DFT results

At the rigid-ion Morse (force field) level, GeSi₃O₈ (Cmmm, no. 65) (+3% biaxial strain in the (010) plane) (remark: without LO-TO splitting) shows an ω_max(Γ) of 986 cm⁻¹. At the PBE+D3(BJ) level, SnZrS₄ (P2/m, no. 10) (+1% uniaxial strain along [001]) (remark: without LO-TO splitting) shows an ω_max(Γ) of 326 cm⁻¹. At the LDA level, SiGe₇ (P4̄3m, no. 215) (-0.8% biaxial strain in the (111) plane) (remark: without LO-TO splitting) shows an ω_max(Γ) of 396 cm⁻¹. According to PBEsol, SnSiO₄ (F4̄3m, no. 216) (remark: without LO-TO splitting) has an ω_max(Γ) of 1084 cm⁻¹. According to PBE+D3(BJ), CdI2-type hafnium diselenide (-0.5% biaxial strain in the (0001) plane) (remark: without LO-TO splitting) has an ω_max(Γ) of 223 cm⁻¹. At the SevenNet-0 (machine-learned potential) level, Ti₃Sr₂BaO₉ (P3̄m1, no. 164) (remark: without LO-TO splitting) shows an ω_max(Γ) of 756 cm⁻¹. According to PBE, RuNbN2 (P4/mmm) (remark: without LO-TO splitting) has an ω_max(Γ) of 460 cm⁻¹. At the PBE level, CsK3Cl4 (Pm-3m) (remark: without LO-TO splitting) shows an ω_max(Γ) of 157 cm⁻¹. At the PBE level, Ag₂NiMn (P4/mmm, no. 123) (remark: without LO-TO splitting) shows an ω_max(Γ) of 196 cm⁻¹. At the PBE level, Al₃InO₆ (R3, no. 146) (remark: without LO-TO splitting) shows an ω_max(Γ) of 685 cm⁻¹. According to Stillinger-Weber (force field), ZnCdSeTe (P3m1, no. 156) (remark: without LO-TO splitting) has an ω_max(Γ) of 298 cm⁻¹. At the MACE-MPA-0 (machine-learned potential) level, In₄P₂AsSb (P4̄m2, no. 115) (at 6 GPa) (remark: without LO-TO splitting) shows an ω_max(Γ) of 333 cm⁻¹.